Computed values

* tetragonal HoAsO4 (space group I4_1/a, No. 88): r2SCAN+rVV10 E_form -2.7 eV per atom
* orthorhombic Y3Zn (space group Pnma, No. 62): DFT-r2SCAN E_form -0.2 eV per atom
* Sr3V5O12 (space group Ia-3d): r2SCAN+U E_form -2.8 eV per atom
* cubic Li5AlF8 (space group P4_332, No. 212): DFT-r2SCAN E_form -3.4 eV per atom
* Ba2LaCu2TaO9 (space group P4/mmm): DFT-r2SCAN E_form -2.5 eV per atom
* orthorhombic Ba15AgCu8W8O48 (space group Pmm2, No. 25): r2SCAN+U E_form -2.4 eV per atom
* hexagonal CsSc3O5 (space group P-6m2, No. 187): r2SCAN+rVV10 E_form -3.4 eV per atom
* orthorhombic MnAlB (space group Cmcm, No. 63): DFT-r2SCAN E_form -0.3 eV per atom
* triclinic Y7Cu16ZnO32 (space group P1, No. 1): DFT-HSE06 E_form -1.6 eV per atom
* rhombohedral CuGaAl (space group R-3m, No. 166): DFT-r2SCAN E_form -0.2 eV per atom
* Tl2Cu7Mg16Al7Se32 (space group P-42m): r2SCANh E_form -1.1 eV per atom
* orthorhombic Li4Ra3Bi4 (space group Immm, No. 71): r2SCAN+rVV10 E_form -0.9 eV per atom
* rhombohedral NdB3C3 (space group R-3c, No. 167): DFT-r2SCAN E_form -0.3 eV per atom
* Cu2RuBr5 (space group Cm): revTPSS E_form -0.2 eV per atom
* monoclinic GeAs (space group C2/m, No. 12): DFT-r2SCAN E_form -0.1 eV per atom
* Co2Cr3O12 (space group P21/c): DFT-r2SCAN E_form -1.6 eV per atom
* tetragonal NaCu2GeSe4 (space group I-42m, No. 121): r2SCAN+rVV10 E_form -0.5 eV per atom
* α-Mg3As2, no spin: r2SCAN+rVV10 E_form -0.8 eV per atom [experimental value: Mg3As2 (cubic, Ia-3): formation enthalpy = -421 kJ/mol]
* GaAl3As4 (space group P63mc): DFT-HSE06 E_form -0.6 eV per atom
* half-Heusler ThNiSn: r2SCANh E_form -0.8 eV per atom
* tetragonal Sr2CaSiO5 (space group P4/ncc, No. 130): DFT-r2SCAN E_form -3.2 eV per atom
* trigonal Tl2HfO3 (space group P-3, No. 147): r2SCAN+rVV10 E_form -2.2 eV per atom
* cubic MgWRuOs (space group F-43m, No. 216): DFT-r2SCAN E_form -0.1 eV per atom
* tetragonal Cs2CuAsSe4 (space group I-4, No. 82): DFT-HSE06 E_form -0.7 eV per atom